{"formula": "In2Ga4N4SbAs", "sg": "C2", "xc": "BEEF-vdW", "remark": "doubtful: the cell and its end members may not have kept one structure", "energy of mixing from InGa2N2As and InGa2N2Sb in the Imm2 structure [meV/atom]": -1.093}